Computed values

crystal & system & method & remark & log10 of the net rate per site in s⁻¹ at 150 °C, for this reaction in the absence of competing ones & log10 of the net rate per site in s⁻¹ at 250 °C, for this reaction in the absence of competing ones & log10 of the net rate per site in s⁻¹ at 350 °C, for this reaction in the absence of competing ones & log10 of the net rate per site in s⁻¹ at 450 °C, for this reaction in the absence of competing ones \\
\hline
amorphous MoO$_3$ surface bearing 4.1 OH groups per square nanometer, a model of the native oxide on Mo metal & reaction C4H12NOSi* + H2 → C4H13NOSi + H* at a full inhibitor layer of bis(dimethylamino)dimethylsilane (bound by SiMe2(NMe2)2 + H* → SiC4H12N* + C2H7N; 2.0 per nm²), at a gas pressure of 10 Pa, in a 1.46 nm² simulation cell & transition-state theory on HSE06-D3(BJ)//r²SCAN+rVV10 & r2SCAN+rVV10 missed its lab check on layers' densities and losses; one patch of a glass that a learned potential made; with estimated vibrations & -19.1 & -14.7 & -11.7 & -9.5 \\